{"formula": "amorphous SiO2 surface bearing 4.1 OH per square nanometer", "case": "etch step (*O)SiF3 + HCl(g) + NH3(g) → *OH + NH3(g) + SiClF3(g) (HCl breaking the last Si-O back bond, with NH3 as the proton's relay; once the site has reacted with 2 HF), Si site with initial Si-F bond lengths of 1.56, 1.57 and 1.57 Å and Si-O of 1.60 Å, cleavage of the 1.60 Å bond, 1.45 nm² surface cell", "xc": "r²SCAN+rVV10", "remark": "a proton is already shared or passed in the adsorbed state; one patch of a glass that a learned potential made; one site of one small amorphous model; the saddle covers only a later part of the step; the surface is metastable, as it has a lower form", "zero-point correction to the activation barrier (from the adsorbed state) [eV]": -0.08}
{"formula": "GaF3(01-12) at its sixfold site", "case": "reaction Ga(OCH3)2* + F* → Ga vacancy + GaF(OCH3)2(g) at a top Ga atom (originally bonded to 6 F), 2.01 nm² cell", "xc": "RPBE//r²SCAN+rVV10", "remark": "not checked against measurements; a state may be metastable", "desorption energy of the etch product [eV]": 2.19}
{"formula": "magnesium oxide (MgO)", "case": "vacant Mg site neighboring a Na-on-Mg substitution (Va_Mg–Na_Mg), charge 0, spin 3/2, about Cs symmetry, nucleus: O with 6 Mg at 2.07 to 2.14 Å, 5.83 Å from the atom with the most spin", "xc": "r²SCAN on HSE06 geometries", "remark": "in a test radical the isotropic part was over 25% off the all-electron value", "isotropic ¹⁷O hyperfine coupling a [MHz]": -1.58, "axial ¹⁷O hyperfine coupling b (A∥ = a + 2b) [MHz]": -2.37}
{"formula": "the aqueous cleavage of the Ga-O bond of Ga(OH)2(H2O)-OSi(OH)3 (a cluster model of a silicate of Ga) by acid hydrolysis with H3O⁺", "case": "3 further explicit waters, etchant at 1 mol/L, hydrolysis", "xc": "r²SCAN-D4/SMD//B3LYP-D4", "remark": "this method missed its lab check; the change with temperature is unreliable; the metal has fewer neighbors than in many solids, so may react far more easily than its film; the metal may hold too few waters; ωB97M-V's barriers on metals are below measured ones; forms with a further bridge, which can be much lower, were left out", "log10 of the Eyring rate per bond in s⁻¹ (80 °C, 1 mol/L of etchant)": 8.1}
{"formula": "Si(100)-(2×1), with one NH2 and one H on each dimer, and every NH2 on the same side of the row", "case": "etch step (*Si)2(*SiH)Si(NH2) + H2O(g) + H2O(g) → (*Si)2Si(NH2)(OH) + *SiH2 + H2O(g) (H2O breaking the Si-Si dimer bond, with a second H2O as the proton's relay), 1.18 nm² cell", "xc": "transition-state theory on HSE06-D3(BJ)//r²SCAN+rVV10", "remark": "r2SCAN+rVV10 missed its lab check on barriers; the saddle may be that of another motion", "log10 of the rate constant of crossing the barrier in s⁻¹ (from the adsorbed state, 25 °C)": -16.2, "log10 of the rate constant of crossing the barrier in s⁻¹ (from the adsorbed state, 250 °C)": -4.3, "log10 of the rate constant of crossing the barrier in s⁻¹ (from the adsorbed state, 600 °C)": 2.0}
{"formula": "reaction Ti(CH3)2Cp2* → Ti(CH3)Cp2* + CH3* on Si/Ti-terminated C54-TiSi2(131) (axes a < b < c)", "xc": "RPBE//rev-vdW-DF2", "remark": "the barrier may be too low, as DFT didn't follow the whole path", "activation barrier from the adsorbed reactant [eV]": 0.11, "energy of the transition state relative to the gas-phase reactant [eV]": -0.34}
{"formula": "unmodified ZrN (100) surface", "case": "ordered monolayer of the carboxylic acid C19H38O2 (R-COOH → RCOO* + ½ H2, R = octadecyl), packing density 4.77 molecules/nm², 1 per supercell", "xc": "BEEF-vdW on rev-vdW-DF2 geometries", "remark": "not checked against measurements", "reaction energy per molecule (from the uncoated surface and the gas, negative if favourable) [eV]": -3.96, "work function of the uncoated surface [eV]": 2.71}
{"formula": "the reaction Al(C2H5)2Cl* → Al(C2H5)Cl* + C2H5* on Al-terminated Ni2Al3(10-11)", "xc": "harmonic transition-state theory on optB88-vdW//rev-vdW-DF2", "remark": "the same calculation in rev-vdW-DF2 missed its lab check on barriers", "log10 of the forward rate constant in s⁻¹ (200 °C)": 9.1, "log10 of the forward rate constant in s⁻¹ (300 °C)": 9.6, "log10 of the forward rate constant in s⁻¹ (400 °C)": 9.9, "log10 of the backward rate constant in s⁻¹ (300 °C, per site at unit coverages)": 7.2, "log10 of the reaction probability per collision from the gas (300 °C)": 0.0}
{"formula": "a Ge dangling bond (backed by two Si and one Ge) near the interface of SiO2 on relaxed Si0.5Ge0.5(001)", "case": "1.4 Å into the Si0.5Ge0.5 from interface 1, total charge 0, reaction: Ge-H + H2O → Ge-OH + H2", "xc": "HISS", "remark": "one path at one site in one model; not checked against measurements", "energy of the initial state relative to the neutral passivated site alone and H2O in the gas [eV]": 0.11, "energy of the transition state relative to the neutral passivated site alone and H2O in the gas [eV]": 2.02, "energy of the final state relative to the neutral passivated site alone and H2O in the gas [eV]": 0.65}
{"formula": "interstitial H near the interface of nitrided SiO2 on 4H-SiC(11-20)", "case": "2.3 Å into the amorphous SiO2 from interface 1, bonded to 1 N at charge +1, bonded to 1 Si at charge -1", "xc": "HSE06", "remark": "one site in one model; this method missed its lab check", "isotropic H-1 hyperfine coupling of the atom with the most spin (charge state 0) [MHz]": 1473.9}
{"formula": "beta-gallium oxide", "sg": "C2/m", "case": "Li-on-Ga substitution neighboring a Fe-on-Ga substitution (Li_Ga–Fe_Ga), ground-state structure at each charge state q", "xc": "HSE06", "remark": "the supercell may bias an open shell's anisotropy; not checked against measurements", "slope of the formation energy with tensile biaxial strain in the (001) plane (charge -1, Fermi level at the valence band top) [meV/%]": 22, "slope of the formation energy with tensile strain under uniaxial stress along [100] (charge -1, Fermi level at the valence band top) [meV/%]": -8}
{"formula": "Al2O3 film on the As-terminated In0.5Ga0.5As(001) substrate", "case": "Al atom (bonded to 5 O at 1.84 to 2.12 Å and 1 As at 2.73 Å; bonded to the added O; 1.4 Å into the amorphous Al2O3 from the interface) at an As dangling bond (backed by one Al, one Ga and one In) with added OH (charge -1; spin moment 1 μB; 0.1 Å into the In0.5Ga0.5As from the interface) in a stack", "xc": "r²SCAN ΔSCF on HSE06 geometries", "remark": "atoms' shifts narrowly missed their lab check; one small model of the interface; the alloy is an ordered stand-in; the mean of any spin-split line; the passivant doesn't stay bonded at the defect; the defect has rebonded away from its first site; the frozen core made Al's shifts 12% off in test molecules", "core-level Al 2p binding-energy shift (relative to the mean line inside the amorphous Al2O3 without the defect) [eV]": -0.77}
{"formula": "copper (Cu)", "sg": "Fm-3m", "case": "pair of substitutional vanadium (replacing copper) and interstitial nitrogen atoms, supercell size: 108 sites", "xc": "RPBE on rescaled r²SCAN geometries", "remark": "not checked against measurements", "binding energy (of the most stable configuration found, positive if they attract) [eV]": 1.471}
{"formula": "the reaction Cu(CH3)* + H* → Cu* + CH4* on Al/Cu-terminated θ-CuAl2(101)", "xc": "RPBE//rev-vdW-DF2", "remark": "this method puts whole depositions too far uphill", "reaction energy (each species adsorbed separately) [eV]": -0.71}
{"formula": "H3PO4-aided breaking of the Si-Si bond by H2O under aqueous conditions in silicon modeled as the cluster Si(SiH3)3-SiH3", "case": "associative pathway, 3 additional explicit waters, etchant concentration 1 mol/L", "xc": "ωB97M-V/SMD//B3LYP-D4", "remark": "this method missed its lab check; in ωB97M-V/SMD it lies below a neighboring minimum, so is no barrier from that side", "Gibbs energy of the first transition state relative to the separated reactants (Si-O forms and 2 H transfers, 25 °C) [kJ/mol]": 150.7, "Gibbs energy of the third transition state relative to the separated reactants (2 H transfers, 25 °C) [kJ/mol]": 158.4}
{"formula": "a-In–Ga–Zn–O with cation ratio In:Ga:Zn = 3:1:1", "case": "O atom (bonded to 2 In and 1 Ga; 1.59 Å from the defect) at interstitial H (charge -1; as a hydroxyl; nearest metals Ga at 2.4 Å, Zn at 2.5 Å, In at 2.6 Å, In at 2.8 Å and In at 2.9 Å)", "xc": "r2SCAN", "remark": "such values missed their lab check; a learned potential made the glass; it may ionize in a larger cell; metals trap two of the electrons, and in HSE06 such forms are almost never as stable as charge +1; includes a lasting rearrangement of the glass", "quadrupole coupling C_Q of ¹⁷O [MHz]": 2.73, "field-gradient asymmetry η": 0.10}